Calculated properties

We ran r2SCAN on Mg5Zn3Se16 (space group R-3) and found that its E_form is -0.78 eV atom⁻¹. We ran r2SCAN+rVV10 on zinc blende HgO and found that its volumetric mass density is 10.28 g/cm^3, its decomposition energy ΔE_d (compound minus competing phases) is 196 meV atom⁻¹, its E_coh is 2.05 eV atom⁻¹ and its DOS at E_F is 0.07 per eV per atom. Measurements on HgO (Pnma) find a cohesive energy of 400 kJ/mol (heats of formation). Measurements on HgO (red, orthorhombic, Pnma) find a density of 11.1 g/cm³ (298 K). When SrMnSbO6 (space group P312, trigonal) is calculated with r2SCAN, the volumetric mass density is 4.89 g/cm^3, the decomposition energy ΔE_d (compound minus competing phases) is 113 meV atom⁻¹ and the E_coh is 4.71 eV atom⁻¹. We ran r2SCAN+rVV10 on tin selenide (Sn2Se3) (space group Pnma, orthorhombic) and found that its shear modulus is 15 GPa and its tensile modulus is 39 GPa.